First-principles data

1. ZrTaC2 (P4/mmm), (110) surface, 4.6 Å film: GGA-PBEsol work function 3.0 eV
2. C4Si (R-3m), point defect V_C^{0} (site 4 of 4), simulation box of 70 atoms: GGA-PBEsol (remark: doubtful: the moment doesn't fit the electron count, so bands are partly filled on this k-mesh) net spin moment of the cell 2.444 μB, largest spin moment on one atom 0.248 μB
3. SiGe (Ama2), neutral Si vacancy (next to 1 Ge and 3 Si), 32-atom cell, Ge-rich: r²SCAN (remark: doubtful: a label or description may not fit the structure that was computed) defect formation energy 2.8 eV
4. MoP (P63/mmc), (10-10) surface, 5.5 Å film: MACE-MPA-0 (machine-learned potential) surface energy 1.6 J/m2
5. SiO2 (P1), point defect H_i^{0}, 24-atom cell, O-rich growth conditions: GGA-PBE defect formation energy 2.3 eV
6. romarchite (SnO), two-dimensional crystal, 2L: PBE+D3(BJ) cleavage energy 0.6 J/m2
7. rock-salt MgO: SevenNet-0 (machine-learned potential) highest zone-centre vibration of the computed cell 485.3 cm⁻¹
8. Hf2ZrSe6 (R-3): SevenNet-l3i5+D3(BJ) (machine-learned potential) volume 25 Å³/atom
9. ZnZrO3 (C2/m): rigid-ion Morse (force field) volume 13 Å³/atom
10. Co2Cu (1 1 0) (I4/mmm), 7.2 Å slab: EAM (force field) surface energy 1.9 J/m2
11. Al3As2Bi (I-4m2): GGA-PBEsol elastic constant C44 40.11 GPa
12. wurtzite AlSb (10-10) (P63mc), 15.1 Å slab: SCAN electron affinity 3.8 eV; vs measured: AlSb (cubic, F-43m): electron affinity 3.6 eV
13. Mn3Sn, (0001)-oriented slab, thickness t ≈ 8 Å: r²SCAN (remark: doubtful) work function 4.3 eV
14. CsGeBr2Cl (Cm): SCAN (remark: doubtful: it includes the strain energy of another functional's geometry) energy of mixing from CsGeCl3 and CsGeBr3 in the R3m structure 1.825 meV/atom
15. Ge7Si (C2/m), point defect Si_Ge^{0} (site 5 of 5), simulation box of 32 atoms: HSE06@PBE calculated widest gap near the Fermi level 0.765 eV, calculated gap between filled and empty levels 0.765 eV
16. WHfMoReSe8 (Pmm2): DFT-LDA (remark: doubtful) largest spin moment on one atom 0.002 μB
17. cubic GaSb (1 1 0), 4.4 Å slab: GGA-PBE electron affinity 3.9 eV; vs measured: electron affinity 4.06 eV (single crystal, (110) face, photoelectric threshold minus gap)
18. Ga2TeSe (P-6m2), point defect V_Te^{0}, 32-atom supercell, elemental reference states: DFT-LDA (remark: doubtful: it includes the strain energy of another functional's geometry) defect formation energy 2.4 eV
19. Ga2AlP2Sb (P3m1), Sn substituting for P (next to 1 Al and 3 Ga), 1 in 8: GGA-PBE lattice constant a 4.082 Å, lattice constant c 10.19 Å, mean distance from the doped site to its 4 nearest neighbours 2.592 Å, change in volume per atom 2.562 %
20. Fe2Ni2Tl2TeS3 (C2): DFT-LDA (remark: not the ground state) net moment 0.4 μB/atom
21. AuCuSn2 (11-20) (P-6m2), 10.6 Å slab: GGA-PBEsol surface energy 0.8 J/m2
22. AsP, (11-20)-oriented slab, t ≈ 9 Å, outermost As atoms replaced with Ge: GGA-PBE density of states within about 0.2 eV of the Fermi level 0.507 states/eV per atom
23. V (1 1 0) (Im-3m), 8.4 Å slab: GGA-PBEsol mean distance to the nearest neighbour 2.457 Å, distance between the film's outermost nuclei 6.024 Å, shortest distance between two atoms 2.457 Å
24. InAl4BN6 (Cm): r²SCAN (remark: doubtful: it includes the strain energy of another functional's geometry) energy of mixing from InAl5N6 and InB5N6 in the Cm structure 108.3 meV/atom
25. TaVO5 (0 1 0) (P21/m), 5.6 Å slab: GGA-PBE surface energy 0.4 J/m2
26. InAlAsSb (R3m): GGA-PBEsol lattice constant a 3.885 Å, lattice constant c 20.95 Å
27. Sc4AlInN6 (C2/m): DFT-LDA (remark: doubtful: it includes the strain energy of another functional's geometry) energy of mixing from Sc2InN3 and Sc2AlN3 in the Immm structure 7.748 meV/atom
28. NaLiPd6 (C2/m), in-plane biaxial strain of +2%, (001)-oriented, i.e. {101} in the tetragonal setting: optB88-vdW density of states within about 0.4 eV of the Fermi level 0.969 states/eV per atom
29. In3GaTe2Se2 (P3m1), point defect V_In^{0} (site 3 of 3), simulation box of 32 atoms: PBE+D3(BJ) mean outward shift of the defect site's first shell of neighbours -0.762 Å, largest shift of a host atom 1.342 Å
30. TaW3S8 (Pmm2), Nb substituting for W (site 3 of 3), 1 in 6: r²SCAN+D3(BJ) substitution energy -0.9 eV
31. Ag3In4Sb (Pm): r²SCAN+rVV10 density of states within about 0.4 eV of the Fermi level 0.332 states/eV per atom
32. wurtzite GaP (11-20) (P63mc), 5.8 Å slab: MS2 (remark: doubtful: it includes the strain energy of another functional's geometry) surface energy 0.8 J/m2; vs measured: GaP (zinc-blende, F-43m): surface energy 1.9 J/m² ((110) face)